According to r2SCAN, BaPb3 [R-3m] has a mean net atomic charge of Ba from Bader analysis of 1.19 e and a mean net atomic charge of Pb from Bader analysis of -0.40 e.
At the r2SCAN level, Sr2PtSn2 [C2/m] shows a mean net atomic charge of Sr from Bader analysis of 1.36 e, a mean net atomic charge of Pt from Bader analysis of -1.52 e and a mean net atomic charge of Sn from Bader analysis of -0.60 e.
According to r2SCAN, LaYPd5Ga2 [P4/mmm, No. 123] has a mean net atomic charge of La from Bader analysis of 1.48 e, a mean net atomic charge of Y from Bader analysis of 1.85 e, a mean net atomic charge of Pd from Bader analysis of -0.67 e and a mean net atomic charge of Ga from Bader analysis of 0.00 e.
According to r2SCAN, Mn5SiB2 [I4/mcm] has a mean net atomic charge of Mn from Bader analysis of 0.47 e, a mean net atomic charge of Si from Bader analysis of -0.67 e and a mean net atomic charge of B from Bader analysis of -0.84 e.
According to r2SCAN+rVV10, C3H10CuO8 [P-1, No. 2] has a mean net atomic charge of Cu from Bader analysis of 1.31 e, a mean net atomic charge of H from Bader analysis of 0.53 e, a mean net atomic charge of C from Bader analysis of 1.13 e and a mean net atomic charge of O from Bader analysis of -1.25 e.
At the r2SCAN level, LuRu2Si2 [I4/mmm, No. 139] shows a mean net atomic charge of Lu from Bader analysis of 1.78 e, a mean net atomic charge of Ru from Bader analysis of -1.20 e and a mean net atomic charge of Si from Bader analysis of 0.31 e.
At the r2SCAN level, MgGaAl6 [Amm2] shows a mean net atomic charge of Mg from Bader analysis of 1.55 e, a mean net atomic charge of Ga from Bader analysis of -1.00 e and a mean net atomic charge of Al from Bader analysis of -0.09 e.
At the r2SCAN level, Ce2YRu2 [C2/c, No. 15] shows a mean net atomic charge of Ce from Bader analysis of 0.73 e, a mean net atomic charge of Y from Bader analysis of 1.52 e and a mean net atomic charge of Ru from Bader analysis of -1.49 e.
According to r2SCAN, ZrPt [Pm-3m, No. 221] has a mean net atomic charge of Zr from Bader analysis of 1.73 e and a mean net atomic charge of Pt from Bader analysis of -1.73 e.
According to r2SCAN+rVV10, Cs3La2NpTe6 [C2/m, No. 12] has a mean net atomic charge of Cs from Bader analysis of 0.76 e, a mean net atomic charge of La from Bader analysis of 1.76 e, a mean net atomic charge of Np from Bader analysis of 1.70 e and a mean net atomic charge of Te from Bader analysis of -1.25 e.
According to r2SCAN, Sr2Cu4AlSi [P-3m1, No. 164] has a mean net atomic charge of Sr from Bader analysis of 1.35 e, a mean net atomic charge of Cu from Bader analysis of -0.84 e, a mean net atomic charge of Al from Bader analysis of 1.25 e and a mean net atomic charge of Si from Bader analysis of -0.58 e.
According to r2SCAN+U, V6O7F5 [P1] has a mean net atomic charge of V from Bader analysis of 2.04 e, a mean net atomic charge of O from Bader analysis of -1.19 e and a mean net atomic charge of F from Bader analysis of -0.78 e.
At the r2SCAN level, Mg8Ir4B [Fd-3m, No. 227] shows a mean net atomic charge of Mg from Bader analysis of 1.54 e, a mean net atomic charge of Ir from Bader analysis of -3.14 e and a mean net atomic charge of B from Bader analysis of 0.25 e.
At the r2SCAN level, K2Zr(NH2)6 [R-3c, No. 167] shows a mean net atomic charge of K from Bader analysis of 0.85 e, a mean net atomic charge of Zr from Bader analysis of 2.61 e, a mean net atomic charge of N from Bader analysis of -1.38 e and a mean net atomic charge of H from Bader analysis of 0.33 e.
At the r2SCAN level, SrCaZn [P4/nmm, No. 129] shows a mean net atomic charge of Sr from Bader analysis of 0.97 e, a mean net atomic charge of Ca from Bader analysis of 1.14 e and a mean net atomic charge of Zn from Bader analysis of -2.11 e.
According to r2SCAN, BaNi5Ga3 [Cmcm] has a mean net atomic charge of Ba from Bader analysis of 1.22 e, a mean net atomic charge of Ni from Bader analysis of -0.30 e and a mean net atomic charge of Ga from Bader analysis of 0.09 e.
At the r2SCAN level, DyTl [Pm-3m, No. 221] shows a mean net atomic charge of Dy from Bader analysis of 1.35 e and a mean net atomic charge of Tl from Bader analysis of -1.35 e.
According to r2SCAN, VMo5Si2 [P-4m2, No. 115] has a mean net atomic charge of V from Bader analysis of 0.89 e, a mean net atomic charge of Mo from Bader analysis of 0.11 e and a mean net atomic charge of Si from Bader analysis of -0.72 e.
At the r2SCAN level, Co2Pd6Cu [Fmmm, No. 69] shows a mean net atomic charge of Co from Bader analysis of 0.54 e, a mean net atomic charge of Pd from Bader analysis of -0.22 e and a mean net atomic charge of Cu from Bader analysis of 0.24 e.
According to r2SCAN, Sc2MoAl3 [R-3m, No. 166] has a mean net atomic charge of Sc from Bader analysis of 1.44 e, a mean net atomic charge of Mo from Bader analysis of -2.49 e and a mean net atomic charge of Al from Bader analysis of -0.13 e.
According to r2SCAN, ordered Sr0.5Ca0.5Y [P4mm, No. 99] has a mean net atomic charge of Sr from Bader analysis of 0.81 e and a mean net atomic charge of Ca from Bader analysis of 0.66 e.
At the r2SCAN+rVV10 level, Ca3LaTe4 [Cmmm, No. 65] shows a mean net atomic charge of Ca from Bader analysis of 1.45 e, a mean net atomic charge of La from Bader analysis of 1.59 e and a mean net atomic charge of Te from Bader analysis of -1.48 e.
At the r2SCAN level, TaSb2 [I4/mcm] shows a mean net atomic charge of Ta from Bader analysis of 0.82 e and a mean net atomic charge of Sb from Bader analysis of -0.41 e.
According to r2SCAN, CeEuAu2 [P2_1/m, No. 11] has a mean net atomic charge of Ce from Bader analysis of 1.46 e, a mean net atomic charge of Eu from Bader analysis of 1.29 e and a mean net atomic charge of Au from Bader analysis of -1.37 e.